## WO3 (P-421m), -1.6% uniaxial strain along [001]
HSE06 results
computed E_gap: 2.7 eV
experiment: unstrained WO3 (P21/c): band gap = 2.62 eV

## AuPd3 (Cmmm), at 4.5 GPa
HSE06 results
mean atomic volume: 15 Å³ per atom

## rhombohedral Ni3Co3W2 (#155), +1.5% biaxial strain in the (0001) plane
PBEsol results
density of states within about 0.2 eV of the Fermi energy: 0.794 states/eV per atom
E_strain: 7.020 meV/atom
mean in-plane stress σ∥ (positive = tensile): 6.433 GPa

## rhombohedral Al5In2N6As (#160)
PBEsol results
mean atomic volume: 13 Å³ per atom

## tetragonal ZnBeSeTe (#119)
HSE06 results
crystal density: 5.130 g/cc
average nearest-neighbor distance: 2.378 Å
cell length a: 7.971 Å
cell length c: 11.45 Å

## wurtzite cadmium(II) selenide (#186), +1.2% uniaxial strain along [1-100]
optB88-vdW results
me*: 0.05 m_0
experiment: unstrained CdSe (P63mc): electron mass = 0.13 m_e (mean value)

## monoclinic HgPbCaO2Cl2 (#8)
r²SCAN results
E_form: -1.7 eV atom⁻¹

## cubic molybdenum diphosphide (MoP2) (#205)
WC results
remark: doubtful: the run may have ended in a false, metastable or unconverged electronic or spin state
magnetic moment per atom: 0.0 μB per atom

## monoclinic Pd8Fe3 (#12)
LDA results
magnetic moment per atom: 1.1 μB per atom

## triclinic C12H12N2Te2 (#2), +1.2% uniaxial strain along [001]
rVV10 results
directionally averaged hole effective mass (harmonic mean): 1.107 m_0
E_strain: 0.040 meV/atom
uniaxial tensile stress (negative in compression): 0.103 GPa

## monoclinic SnReTeS2Se (#8), -1.5% biaxial strain in the (010) plane
HISS results
density of states within about 0.4 eV of the Fermi energy: 0.268 states/eV per atom

## orthorhombic indium monoantimonide (InSb) (#63), -1% biaxial strain in the (100) plane
LDA results
density of states within about 0.4 eV of the Fermi energy: 0.385 states/eV per atom
E_strain: 2.066 meV/atom
mean in-plane stress σ∥ (positive = tensile): -1.321 GPa

## triclinic C14H20MnN2O10 (#2)
vdW-DF2 results
highest spin moment of any atom: 4.524 μ_B

## orthorhombic AlCuNi (#74), at 6 GPa
r²SCAN-L results
computed E_gap: 0.0 eV

## tetragonal PbAu4Ca5 (#123)
PBEsol results
mean atomic volume: 24 Å³ per atom

## hexagonal AlCo5 (#189), -2% biaxial strain in the (0001) plane
PBEsol results
density of states within about 0.2 eV of the Fermi energy: 1.310 states/eV per atom
spin polarisation near the Fermi level: -64.41 %
highest spin moment of any atom: 1.344 μ_B
magnetocrystalline anisotropy energy E_MCA (positive favors an easy axis): -0.031 meV/atom
magneto-crystalline anisotropy energy (MAE) per volume (positive values favour an easy axis): -0.470 MJ/m³
orbital moment of the most magnetic element: 0.060 μ_B